First-principles data

PBEsol ΔSCF on r2SCAN+rVV10 geometries predicts that a surface Ga atom (bonded to 3 As, and to N of the adsorbate; 0.1 Å below the adsorbate-free surface's top heavy atom) beside the adsorbed product of the step NH3 → NH2* + H* (NH3 dissociates at a bond to H) on GaAs(110) (clean surface) (coverage 0.74 × 10¹⁴ cm⁻²) (remark: its lab check passed, but had no case like this; its calibration, in a metal, may not carry over; the product may have lower forms) has a Ga 2p3/2 binding energy (referenced to the vacuum level of the adsorbate-free surface, calibrated to one measured line) of 1121.40 eV.

LAK on r2SCAN geometries predicts that an O atom (bonded to 1 In and 2 Ga; 3.89 Å from the defect) at interstitial H (charge -1; as H on metal; nearest metals In at 1.8 Å, In at 2.2 Å, In at 2.5 Å, Ga at 3.0 Å and Ga at 3.2 Å) in a-In-Ga-O (cation ratio In:Ga = 1:1) (remark: such values missed their lab check; a learned potential made the glass; usually not the lowest form at this charge) has an oxygen-17 quadrupolar coupling C_Q of 5.53 MHz.

optB88-vdW on rev-vdW-DF2 geometries predicts that an ordered monolayer of the aminosilane C10H16F9NSi (O-H* + R-SiMe2(NMe2) → O-SiMe2R* + HNMe2, R = 1H,1H,2H,2H-perfluorohexyl) on hydroxylated α-Al2O3(0001) slab with 15.3 bridging OH per nm² of surface (packing density 2.04 molecules/nm², 2 per supercell) (remark: this kind of calculation missed its lab check; such changes were mostly too negative) has a ΔWF upon coating (vacuum-level offset, band bending not included) of 0.99 eV.

DFT-PBEsol gives randomly placed Ti atoms on Al sites in Al [Fm-3m] (12.0 per 100 lattice sites) a ρ_calc of 3.04 g/cc and a (V − V_perfect)/V_perfect at equal number of lattice sites (uncertainty ≥ 0.5 pp) of -0.7 %.

DFT (r2SCAN) gives an extra In atom in amorphous Zr41Si11N48 (relaxed from the largest voids, mean over sites) (remark: a learned potential made the glass) a Bader charge of In at rest of -0.01 e, an In Bader volume at the local minimum of 23.0 Å^3, a magnetic moment of In at rest of 0 μ_B and a minimum interatomic distance to In at its resting site of 2.36 Å.

DFT (r2SCAN) predicts that diffusion of the pair of substitutional Mo and a vacancy on Ni sites in bulk MnP-type NiSi (remark: not checked against measurements) has a migration activation energy of 2.09 eV.

RPBE//rev-vdW-DF2 gives the reaction Pt(CH3)3(Cp)* + O* → Pt(cyclo[CCHCHCHCH])(CH3)3* + OH* on Pt(111) (remark: this method puts whole depositions too far uphill; an adsorbate's ring lies on the surface, and has nearly left its metal; a pose with a barely broken bond is lower) a reaction energy with each species adsorbed separately of -0.77 eV.

RPBE ΔSCF on r2SCAN+rVV10 geometries predicts that a C atom (in C2H6Al; bonded to 3 H and Al; one of 2 alike) of the adsorbed product of the step N-H* + AlMe3 → N-AlMe2* + CH4 on (111)-oriented TiN with one NH on every N site of the next growth layer (coverage 1.08 × 10¹⁴ cm⁻²) (remark: its lab check passed, but had no case like this; an idealized termination; the product may have lower forms; the hole is probably overscreened in this small cell) has a C 1s core-level binding energy (CLBE, Fermi-level reference, aligned to one measured peak) of 283.94 eV.

HSE06-D3(BJ)//r2SCAN+rVV10 predicts that the reaction Ge2H6(g) → Ge2H5* + H* (dissociative adsorption; Ge2H5 goes to the Ge atom and H to the Sn atom) at the two atoms of one dimer (bare Ge and bare Sn) on otherwise H-covered Ge(001)-2×1 (2.56 nm² cell) (remark: r2SCAN+rVV10 missed its lab check on barriers) has an energy barrier measured from the adsorbed state of 0.95 eV, a ΔE‡ measured from the infinitely separated reactants of 0.20 eV, a reverse activation barrier E_a(rev) of 1.87 eV and an overall activation energy, largest rise from any state to a later one of 0.95 eV.

HSE06 on r2SCAN geometries gives a Zn atom (bonded to 4 O; 3.82 Å from the defect) at an O vacancy holding one H (charge +1; as H on metal; the missing O was bonded to 2 Ga and 1 Zn; nearest metals Zn at 1.9 Å, Ga at 2.0 Å, Ga at 2.4 Å, Zn at 3.2 Å and Ga at 3.3 Å) in amorphous Ga-Zn oxide (Ga:Zn = 1:2) (remark: such values missed their lab check; a learned potential made the glass) a C_Q(⁶⁷Zn) of 29.8 MHz.

ωB97M-V without VV10//ωB97X-D3(BJ) gives gaseous WCl5(NMe3) (name: pentachloro(trimethylamine)tungsten) a dipole moment of 5.85 D.

optB86b-vdW on r2SCAN geometries predicts that solute Ir atoms in niobium disilicide [P6222] (element-rich limits at μ_i = μ_i(pure element) or where a vacancy formation energy reaches zero, other compounds neglected) (remark: the same calculation in r2SCAN missed its lab check) has an equilibrium activation energy for diffusion by the Si vacancy mechanism, relative to its most stable site (Nb-rich limit) of 2.01 eV and an equilibrium activation energy for diffusion by the Si vacancy mechanism, relative to its most stable site (Si-rich limit) of 4.49 eV.

DFT (r2SCAN) predicts that Ru_W substitutional defect at the coincidence-site interface of tetragonal-phase WSi2(110) and N-terminated TiN(111) (1 solute per 0.71 nm², 4:9 surface unit cell match, twist angle 0.2°, TiN strain 1.2% and 0.4%) (remark: this method missed its lab check; an idealized interface, with no sites tried inside the TiN; the fracture surfaces are metastable) has a Rice-Wang change in work of separation per solute atom, solute on the WSi2 fracture surface (negative if embrittling) of -0.25 eV and a change in Griffith work of interfacial separation due to the solute, per unit area, solute on the WSi2 free surface after cleavage of -0.06 J/m².

DD-RSH-CAM gives Zn-site Fe (Fe_Zn) in Zn4SeS3 [P-43m] (ordered alloy) (remark: less sure for a partly filled d or f shell; this method missed its lab check) a (1+/0) thermodynamic transition level above the valence band edge of 1.01 eV and a donor ionization energy (1+/0) of 2.70 eV.

ωB97X-D3(BJ) gives the gas-phase ligand exchange Ni(tmeda)Cl2 + Al(CH3)3 → Ni(tmeda)(CH3)Cl + Al(CH3)2Cl (tmeda: tetramethylethylenediamine) a length of the new aluminum–chlorine bond in the second reaction product of 2.11 Å, a second-product Mayer bond order for the newly created Al–Cl bond of 1.14 and a Hirshfeld charge on Al in the second product of 0.58 e.

optB86b-vdW gives a parallel bilayer of WSi2N4 in AbBcBbA AbBcBbA stacking (under a vertical pressure of 8 GPa, sites lettered from the bottom, anions in capitals) (remark: not checked against measurements) an energy (enthalpy) relative to AbBcBbA BcCaCcB stacking of 216.22 meV per unit cell and a van der Waals gap (distance between facing atomic planes) of 2.983 Å.

DFT (r2SCAN) predicts that a Ga atom (bonded to 5 O; 3.68 Å from the defect) at an O vacancy holding two H (charge 0; as two H on metals; the missing O was bonded to 2 In and 2 Ga; nearest metals Ga at 2.0 Å, Ga at 2.0 Å, In at 2.6 Å, In at 2.6 Å and Ga at 3.5 Å) in a-In-Ga-O (cation ratio In:Ga = 2:1) (remark: not checked against measurements; a learned potential made the glass; with the core hole its sign may differ) has an initial-state ΔBE(Ga 1s) vs. the Ga mean in the defect-free film of 0.33 eV and an initial-state chemical shift of the Ga 1s XPS binding energy from the same atom's defect-free value of -0.04 eV.

rev-vdW-DF2 predicts that the band of the N-H stretch of hydrogen-bonded NH bonded to two Si (one mode per cell) at the reacting site after the step N-H* + Si(nPr)(OMe)3 → N-Si(nPr)(OMe)2* + MeOH on β-Si3N4(0001) with surface densities of 6.0 nm⁻² for NH2 and 6.0 nm⁻² for NH (cell covering 1.5 square nanometres) (remark: not checked against measurements; the product may have lower forms) has an out-of-plane IR intensity per cell of 54 km/mol.

rev-vdW-DF2 predicts that CC(O)O* → CO2* + C* on Ir(100) (remark: not checked against measurements) has a reaction energy with each species adsorbed separately of -0.49 eV.

r2SCAN+rVV10 gives a free-standing (001) film of 6 cation layers cut from tetragonal (P42/nmc) HfO2 (indexed on a 3.6 × 3.6 × 5.2 Å cell, with 2 H2O taken up on each face per 25 Å² cell) (remark: not checked against measurements; the film left that phase as it relaxed, and what it became depends on the search) an average bond length d_avg of surface O coordinated to 2 metal atoms of 2.03 Å, a mean Bader charge of 2-coordinate oxygen at the surface of -1.28 e, an average bond length d_avg of surface O coordinated to 3 metal atoms of 2.07 Å, a mean Bader charge of 3-coordinate oxygen at the surface of -1.30 e, a mean surface M–(μ_2-OH) distance of 2.16 Å and a mean Bader charge q_B of surface OH species shared by 2 metal centres of -0.69 e.

HSE06 ΔSCF on r2SCAN+rVV10 geometries predicts that a Cl atom (in Cl3Ti; bonded to Ti, and to Al of the surface; Cl-Ti 2.49 Å, Cl-surface Al 2.27 Å) of the adsorbed product of the step TiCl4 → TiCl3* + Cl* on AlN(10-10) (clean surface) (coverage 1.08 × 10¹⁴ cm⁻²) (remark: not checked against measurements; the product may have lower forms) has a Cl 2p3/2 core-level shift (CLS) from the line of Cl bound to Ti in gas-phase TiCl4 of -1.15 eV.

rev-vdW-DF2 gives SiH3Cl* → SiH3* + Cl* on Ru/Si-terminated CsCl-type RuSi(110) with 14.4 Si/nm² preadsorbed (0.97 nm² of surface per periodic cell) a d_TS(Si-Cl), breaking bond of 2.36 Å, a modulus of the imaginary harmonic frequency of the transition structure on a rigid slab of 241 1/cm, a net Bader charge of the adsorbate at the transition state of -0.28 e and a ΔZPE‡ (forward) of -0.04 eV.

r2SCAN on HSE06 geometries predicts that Si-site Ga neighboring an O interstitial (Ga_Si–O_i) in 4H-silicon carbide (4H polytype, charge 0, spin 1/2, on the quasi-cubic site of Si, about Cs symmetry, nucleus: O with 1 C at 1.35 Å, 1 Si at 1.65 Å and 1 Ga at 2.01 Å, part of the defect, 1.35 Å from the atom with the most spin) has a ¹⁷O quadrupole coupling constant of 8.01 MHz and a Voronoi atomic spin population ρ of 0.095 electrons.

PBEsol on HSE06 geometries gives B-site C neighboring a B-site vacancy (C_B–V_B) in cubic boron nitride (charge +1, spin 3/2, about Cs symmetry, nucleus: B with 4 N at 1.53 to 1.57 Å, 3.08 Å from the atom with the most spin, mean of 2 alike) (remark: the sign means little, as η is near 1) an e²qQ/h for ¹¹B of 0.28 MHz.